Computed values

compound  space group  case  functional  remark  result
tetragonal NbCrN  P4/nmm, tetragonal  -  DFT-LDA  -  DOS near EF (about ±0.4 eV) 0.392 states/eV per atom
monoclinic Ti2TaMoAl8  Pm, monoclinic  -  r2SCAN meta-GGA  -  DOS near EF (about ±0.4 eV) 0.494 states/eV per atom
hexagonal Y5Ge3  P63/mcm, hexagonal  Hf_Y (8-fold site), sublattice concentration 1/20  DFT (PBEsol)  -  DOS near EF (about ±0.4 eV) 0.684 states/eV per atom
tetragonal WMoSi2  P4mm, tetragonal  Mn_Mo, sublattice concentration 1/8  r2SCAN meta-GGA  -  DOS near EF (about ±0.4 eV) 0.331 states/eV per atom
Ca2Pt6Si3  P31m  -  DFT (PBEsol)  -  DOS near EF (about ±0.4 eV) 0.392 states/eV per atom
hexagonal Ti4SnSiN2  P-6m2, hexagonal  P_N, sublattice concentration 1/8  r2SCAN+SOC  -  DOS near EF (about ±0.4 eV) 0.587 states/eV per atom
monoclinic Hf2Ti3Ge4  P21/c, monoclinic  -  HSE06 hybrid DFT  -  DOS near EF (about ±0.4 eV) 0.463 states/eV per atom
tetragonal Ba3Ru2O7  I4/mmm, tetragonal  Cl_O (site 2 of 3), 7.14% Cl doping  DFT (PBEsol)  -  DOS near EF (about ±0.4 eV) 0.599 states/eV per atom; degree of spin polarisation around EF 2.42 %; net spin magnetic moment per cell 1.911 μ_B; largest atomic spin magnetic moment 1.006 μ_B
cubic WMn2Ga  Fm-3m, cubic  neutral Mn_Ga, supercell of 32 atoms  rVV10  -  DOS near EF (about ±0.4 eV) 0.841 states/eV per atom; degree of spin polarisation around EF -29.88 %; net spin magnetic moment per cell 7.885 μ_B; largest atomic spin magnetic moment 1.550 μ_B
orthorhombic TaW5Mo6  Immm, orthorhombic  -  HSE06 hybrid DFT  -  DOS near EF (about ±0.4 eV) 0.369 states/eV per atom
NbMo2Se4Te2  -  two-dimensional (2D) nanosheet  DFT-LDA  doubtful: the cell's symmetry or starting geometry may have kept it from a lower structure  DOS near EF (about ±0.4 eV) 0.502 states/eV per atom
hexagonal Ca2PtGe3  P6/mmm, hexagonal  La_Ca (next to 8 Ge and 4 Pt), sublattice concentration 1/8  r2SCAN+SOC  -  DOS near EF (about ±0.4 eV) 0.271 states/eV per atom
rhombohedral SrMgAuAg  R3m, rhombohedral  -  r2SCAN+SOC  -  DOS near EF (about ±0.4 eV) 0.416 states/eV per atom
ZrPtNi4  F-43m  -  DFT (PBEsol)  -  DOS near EF (about ±0.4 eV) 1.144 states/eV per atom
Zr8In2C3N3  P-3m1  neutral Zr vacancy (next to 6 N), 48-atom cell  HSE06 hybrid DFT  -  DOS near EF (about ±0.4 eV) 0.253 states/eV per atom
tetragonal HfNi2Si2  I4/mmm, tetragonal  Li_Si, 25% Li doping  HISS  -  DOS near EF (about ±0.4 eV) 0.418 states/eV per atom
cubic CoPt3  Pm-3m, cubic  Ta_Pt, sublattice concentration 1/24  HSEsol  -  DOS near EF (about ±0.4 eV) 0.460 states/eV per atom; degree of spin polarisation around EF -2.81 %; largest atomic spin magnetic moment 2.491 μ_B
monoclinic Ti4Ge2SnPb  P2/m, monoclinic  -  r2SCAN meta-GGA  -  DOS near EF (about ±0.4 eV) 0.627 states/eV per atom
orthorhombic Ca2CoCuN2  Pmmm, orthorhombic  Ni_Co, sublattice concentration 1/4  DFT (PBEsol)  doubtful: the moment doesn't fit the electron count, so bands are partly filled on this k-mesh  DOS near EF (about ±0.4 eV) 0.386 states/eV per atom; degree of spin polarisation around EF -1.49 %; net spin magnetic moment per cell 0.533 μ_B; largest atomic spin magnetic moment 0.790 μ_B
tetragonal Nb5Mn  P4/mmm, tetragonal  neutral V_Nb (next to 4 Mn and 10 Nb), supercell of 24 atoms  DFT (PBEsol)  -  DOS near EF (about ±0.4 eV) 1.115 states/eV per atom
HfCoAl5  P4/mmm  -  HSE06 hybrid DFT  -  DOS near EF (about ±0.4 eV) 0.250 states/eV per atom
orthorhombic LaY3As4  Cmmm, orthorhombic  -  DFT-LDA  -  DOS near EF (about ±0.4 eV) 0.125 states/eV per atom
Zr4NiGe  I422  -  TM  -  DOS near EF (about ±0.4 eV) 1.133 states/eV per atom
orthorhombic NbW3S2Se6  Imm2, orthorhombic  neutral V_Se (site 1 of 3), supercell of 24 atoms  HSE06+D3(BJ)  -  DOS near EF (about ±0.4 eV) 0.131 states/eV per atom
rhombohedral LaAg2Zn  R-3m, rhombohedral  neutral V_Zn, supercell of 32 atoms  vdW-DF3-opt1  -  DOS near EF (about ±0.4 eV) 0.667 states/eV per atom
triclinic Hf2Mo2C3  P-1, triclinic  -  r2SCAN+SOC  -  DOS near EF (about ±0.4 eV) 0.389 states/eV per atom
cubic NbRhCo4  F-43m, cubic  neutral Co_Rh, supercell of 24 atoms  r2SCAN meta-GGA  -  DOS near EF (about ±0.4 eV) 1.018 states/eV per atom; degree of spin polarisation around EF -59.82 %; net spin magnetic moment per cell 28.06 μ_B; largest atomic spin magnetic moment 1.848 μ_B
NdOs4P12 skutterudite  -  Ru_Os, sublattice concentration 1/8  r2SCAN+SOC  -  DOS near EF (about ±0.4 eV) 0.400 states/eV per atom; net spin magnetic moment per cell 6.328 μ_B; largest atomic spin magnetic moment 2.806 μ_B; maximum absolute m_orb over all atomic sites 0.587 μ_B
tetragonal Y2AuZn  P4/mmm, tetragonal  Ag_Au, sublattice concentration 1/8  r2SCAN meta-GGA  -  DOS near EF (about ±0.4 eV) 0.629 states/eV per atom
β-zirconium monosilicide  -  -  N12  -  DOS near EF (about ±0.4 eV) 0.342 states/eV per atom
hexagonal Mo2Ru3Co3  P-6m2, hexagonal  -  HSEsol  -  DOS near EF (about ±0.4 eV) 0.485 states/eV per atom
Ge4C  P-1  Ga substituting for Ge (site 1 of 4), 1 in 24  DFT (PBEsol)  -  DOS near EF (about ±0.4 eV) 0.103 states/eV per atom